First-principles data

## trigonal LiSrRhF6 (P312, trigonal)
PET-MAD-S 1.6 (machine-learned potential) results
Voigt–Reuss–Hill shear modulus: 25.27 GPa
polycrystalline Young's modulus (Hill): 66.52 GPa
second-order elastic constant C11: 88.36 GPa
second-order elastic constant C12: 42.21 GPa
second-order elastic constant C13: 49.73 GPa
second-order elastic constant C33: 82.63 GPa

## rhombohedral In4GaP4Sb (R3m, rhombohedral)
SevenNet-l3i5 (machine-learned potential) results
Voigt–Reuss–Hill shear modulus: 27.81 GPa
polycrystalline Young's modulus (Hill): 71.44 GPa
second-order elastic constant C11: 94.83 GPa
second-order elastic constant C12: 35.87 GPa
second-order elastic constant C13: 32.37 GPa
second-order elastic constant C33: 106.7 GPa

## trigonal In3AlP2Sb2 (P3m1, trigonal)
hybrid DFT (HSE06) results
Voigt–Reuss–Hill shear modulus: 28.00 GPa
polycrystalline Young's modulus (Hill): 72.03 GPa
second-order elastic constant C11: 93.60 GPa
second-order elastic constant C12: 37.79 GPa
second-order elastic constant C13: 30.82 GPa
second-order elastic constant C33: 120.6 GPa

## La3Zn2Al (P4/mmm)
SevenNet-l3i5 (machine-learned potential) results
Voigt–Reuss–Hill shear modulus: 16.03 GPa
polycrystalline Young's modulus (Hill): 43.20 GPa
second-order elastic constant C11: 54.26 GPa
second-order elastic constant C12: 42.76 GPa
second-order elastic constant C13: 43.33 GPa
second-order elastic constant C33: 57.18 GPa

## rhombohedral KF3 (R-3m, rhombohedral)
DFT-PBEsol results
Voigt–Reuss–Hill shear modulus: 11.64 GPa
polycrystalline Young's modulus (Hill): 30.40 GPa
second-order elastic constant C11: 42.59 GPa
second-order elastic constant C12: 19.01 GPa
second-order elastic constant C13: 8.72 GPa

## AgSbS (C2/m)
PET-OMat-S (machine-learned potential) results
Voigt–Reuss–Hill shear modulus: 14.99 GPa
polycrystalline Young's modulus (Hill): 36.80 GPa
polycrystalline Poisson's ratio ν (Hill average): 0.227
polycrystalline longitudinal sound velocity: 2.732 km s⁻¹
polycrystalline transverse sound velocity: 1.623 km s⁻¹
θD from the mean sound velocity: 181.9 K

## Mg2HgSeTe2 (Cm)
MACE-MPA-0 (machine-learned potential) results
Voigt–Reuss–Hill shear modulus: 14.21 GPa
polycrystalline Young's modulus (Hill): 37.65 GPa
polycrystalline Poisson's ratio ν (Hill average): 0.325
polycrystalline longitudinal sound velocity: 3.340 km s⁻¹
polycrystalline transverse sound velocity: 1.701 km s⁻¹
θD from the mean sound velocity: 177.1 K

## cubic Ba2ZrPdO6 (Fm-3m, cubic)
PET-OMAD-S (machine-learned potential) results
Voigt–Reuss–Hill shear modulus: 91.27 GPa
polycrystalline Young's modulus (Hill): 230.0 GPa
second-order elastic constant C11: 301.8 GPa
second-order elastic constant C12: 88.61 GPa
second-order elastic constant C44: 82.29 GPa
polycrystalline Poisson's ratio ν (Hill average): 0.260

## monoclinic Rb4Pd2As3P (Pm, monoclinic)
MACE-MPA-0 (machine-learned potential) results
Voigt–Reuss–Hill shear modulus: 10.67 GPa
polycrystalline Young's modulus (Hill): 27.69 GPa
highest zone-center phonon frequency of the computed cell: 355.2 cm^-1
ΔH_mix relative to Rb2PdP2 (Cmcm) and Rb2PdAs2 (Cmcm): -2.098 meV per atom
polycrystalline Poisson's ratio ν (Hill average): 0.297
polycrystalline longitudinal sound velocity: 2.935 km s⁻¹

## orthorhombic AgLaY (Cmcm, orthorhombic)
PET-MAD-S 1.6 (machine-learned potential) results
Voigt–Reuss–Hill shear modulus: 16.83 GPa
polycrystalline Young's modulus (Hill): 43.98 GPa
polycrystalline Poisson's ratio ν (Hill average): 0.307
polycrystalline longitudinal sound velocity: 3.047 km s⁻¹
polycrystalline transverse sound velocity: 1.609 km s⁻¹
θD from the mean sound velocity: 175.2 K

## tetragonal EuLiSF (P4/nmm, tetragonal)
hybrid DFT (HSE06) results
Voigt–Reuss–Hill shear modulus: 33.64 GPa
polycrystalline Young's modulus (Hill): 83.32 GPa
second-order elastic constant C11: 113.6 GPa
second-order elastic constant C12: 19.33 GPa
second-order elastic constant C13: 34.06 GPa
second-order elastic constant C33: 78.41 GPa

## MgBe2ZnSeS3 (Cm)
PET-OMat-S (machine-learned potential) results
Voigt–Reuss–Hill shear modulus: 36.09 GPa
polycrystalline Young's modulus (Hill): 92.51 GPa
highest zone-center phonon frequency of the computed cell: 534.7 cm^-1
ΔH_mix relative to MgBe2ZnSe4 (P-42m) and MgBe2ZnS4 (P-42m): 8.403 meV per atom
polycrystalline Poisson's ratio ν (Hill average): 0.282
polycrystalline longitudinal sound velocity: 6.133 km s⁻¹